2H-AlN, point defect Al_i, net spin 0 μB at charge +3 and 1 μB at charge +2, in a metastable form at charge +2
functional: HSE06
remark: one charge is never the lowest (negative U); from an extrapolated curve; such values missed their lab check
relaxation energy in charge state +2, from the equilibrium geometry of charge state +3: 1.41 eV

4H-SiC (space group P63mc), Cl on C's site next to interstitial C, on the hexagonal site of C, net spin 1 μB at charge 0 and 0 μB at charge -1
functional: DD-r²SCAN
remark: it has rearranged away from the named sites; such values missed their lab check
relaxation energy in charge state 0, from the equilibrium geometry of charge state -1: 0.49 eV
Huang–Rhys factor for lattice relaxation after the charge-state change -1 → 0, evaluated in charge state 0: 6.7
effective mode energy in charge state 0, one-dimensional 0/-1 configuration coordinate: 68 meV
relaxation energy in charge state -1, from the equilibrium geometry of charge state 0: 0.40 eV
Huang–Rhys factor for lattice relaxation after the charge-state change 0 → -1, evaluated in charge state -1: 5.5
effective mode energy in charge state -1, one-dimensional 0/-1 configuration coordinate: 65 meV